1. TaNi₇As₂ (space group No. 139): r2SCAN DOS near E_F (about ±0.2 eV) 0.733 states/eV per atom
2. Fe4Ni5 (space group I4/mmm), (100) surface, 7.5 Å film: MACE-MPA-0 (machine-learned potential) surface formation energy 2.7 J m⁻²
3. ordered ScSe₀.₂₅S₀.₇₅ (space group No. 65), neutral S antisite on the Se site (SSe), 32-atom cell: LDA DOS near E_F (about ±0.4 eV) 0.515 states/eV per atom
4. (112̄0)-oriented SrNiCuSi surface (space group No. 160), 4.0 Å film: LDA computed energy band gap 0.0 eV